Ir(111) without adsorbates, recoil ejection of Ir from the surface, 25° off-normal (outward) kick at a random open azimuth to the topmost Ir with 9 Ir-Ir bonds to the surface, 12.25 eV, one trajectory, 0.76 nm² cell, 0 K; r²SCAN molecular dynamics; mag. moment on the Ir (atomic spheres, 18.33 fs): 0.00 μB; mag. moment on the Ir (atomic spheres, 34.98 fs): 1.04 μB; mag. moment on the Ir (atomic spheres, 52.63 fs): 1.41 μB; mag. moment on the Ir (atomic spheres, 71.57 fs): 1.69 μB; mag. moment on the Ir (atomic spheres, 95.93 fs): 1.98 μB; mag. moment on the Ir (atomic spheres, 123.13 fs): 2.16 μB